r²SCAN gives the (010) surface of Hf2Se3 (C2/c) (5.6 Å film) (remark: doubtful) a density of states within about 0.2 eV of the Fermi level of 0.619 states/eV per atom. HSE gives Au substituting for Ir in ZrIr₂Cu intermetallic (P4/mmm) (dopant: Au, 6.25%) a density of states within about 0.4 eV of the Fermi level of 0.461 states/eV per atom. r²SCAN gives the (0 1 0) surface plane of Au₃Sn₂ intermetallic (Fdd2) (d_slab = 10.4 Å) a surface energy of 0.44 J/m2. vdW-DF3-opt1 predicts that As substituting for Si (next to 1 Fe, 7 Hf and 1 Si) in hafnium iron silicide Hf₂FeSi₂ (C2/m) (1/12 substitution) has a density of states within about 0.4 eV of the Fermi level of 0.568 states/eV per atom. BEEF-vdW gives Pb substituting for In in Y₄Zn₃In intermetallic (R3̄m) (1/4 substitution) a density of states within about 0.4 eV of the Fermi level of 0.800 states/eV per atom. GGA-PBEsol predicts that Cu substituting for Zn (site 1 of 2) in MgCd3Zn2O6 (Pm) (1 in 4) has a net spin moment of the cell of 1.031 μB and a largest spin moment on one atom of 0.562 μB. SevenNet-0 (machine-learned potential) predicts that the barium strontium ruthenium oxide Ba₂SrRuO₅ (Immm) has a volume of 16.6 Å³/atom. r²SCAN predicts that Ca₄Ag₃Bi intermetallic (R3̄m) has a lattice constant a of 5.205 Å, a lattice constant c of 27.38 Å, a density of 5.373 g/cm³, a mean distance to the nearest neighbour of 3.143 Å and a mean distance from Ag to its 8 nearest neighbours of 3.232 Å. PET-OMat-S (machine-learned potential) predicts that Fe₂Co₃Ga intermetallic (P3̄m1) (remark: without LO-TO splitting) has a highest zone-center phonon of 267 cm-1. r²SCAN gives the indium gallium tin oxide In₂Ga₂SnO₈ (P1̄) a lattice constant a of 3.164 Å, a lattice constant b of 6.039 Å and a lattice constant c of 8.706 Å. r²SCAN gives V₈Ni intermetallic (I4/mmm) a lattice constant a of 8.749 Å and a lattice constant c of 3.028 Å. HSE gives neutral interstitial O in double perovskite Ca₂AlNbO₆ (40-atom cell, μi = μi(pure element)) (remark: doubtful: it includes the strain energy of another functional's geometry) a formation energy of 1.87 eV. PET-OMAD-S (machine-learned potential) predicts that Al₂ScCd intermetallic (I4/mmm) has a volume of 18.2 Å³/atom. DFT-LDA gives Cu substituting for Co in L21 MnCo₂Al (dopant: Cu, 12.5%) a density of states within about 0.4 eV of the Fermi level of 0.654 states/eV per atom, a spin polarisation near the Fermi level of 49.45 %, a net spin moment of the cell of 16.27 μB and a largest spin moment on one atom of 2.593 μB. EAM (force field) gives the (1 1 0) surface plane of Ti₃CoPd₂ intermetallic (P4/mmm) (d_slab = 7.9 Å) a surface energy of 1.56 J/m2. PET-OMat-S (machine-learned potential) predicts that Cu₂Al₃ intermetallic (P3̄m1) has a volume of 14.9 Å³/atom.